DFT results

Pd6GeAs2 (space group #189) by r²SCAN => interband ε2 (0.5 eV) 34, interband ε2 (0.75 eV) 42, interband ε2 (1 eV) 33, interband ε2 (1.25 eV) 29, interband ε2 (1.5 eV) 27, interband ε2 (2 eV) 27
Al2TiI2Br6 (space group C2/m) by r2SCAN+U+rVV10 => magnetic moment 0.00 μB/atom
NaUSb2S6 (space group R3) by r2SCAN+rVV10 => calculated band gap 1.33 eV
Ag2HgSiSe2S2 (space group #5) by r2SCAN shifted to the HSE06 gap => calculated onset above band gap 0.20 eV, onset of direct absorption at 10 per μm 2.53 eV, direct absorption at 589 nm 5.0 per μm, efficiency of an ideal solar cell 0.5 μm thick by direct absorption 26.1 %
VFe2Rh (space group #123) by r²SCAN => site moments (V) -1.77 μB, site moments (Fe) 2.79 μB, site moments (Rh) 0.39 μB
Ni2Si3 (space group #194) by r²SCAN => permittivity at 633 nm (ε1) 1.7, permittivity at 633 nm (ε2) 12
Ag2Zn3 (space group #12) by r²SCAN => mean Bader basin volume (Ag) 17.6 Å³, mean Bader basin volume (Zn) 13.7 Å³
Rb2KCeCl6 (space group #14) by r2SCAN+U => quadrupole coupling size (K) 0.543 MHz, highest NQR line (K) 0.307 MHz